Calculated properties

Y2Rh2Zn(100) slab (Immm, orthorhombic), 10.2 Å slab
functional: HISS
remark: doubtful
density of states N(E) averaged over approximately E_F ± 0.2 eV: 0.405 states/eV per atom

CoPtNiAl (R3m), (11-20) surface, 4.0 Å film
functional: GGA-PBEsol
mean nearest-neighbour (NN) spacing: 2.375 Å
z_max − z_min of the slab's atomic positions: 2.938 Å
min. internuclear distance: 2.146 Å

ordered In0.2Al0.8As0.6Sb0.4(010) slab (Imm2, orthorhombic), 8.4 Å slab
functional: HSE06
ionization energy: 5.33 eV

Pb4SSe3 (Pmm2), neutral Se interstitial, 32-atom cell, from the pure elements
functional: rVV10
energy of formation: 1.67 eV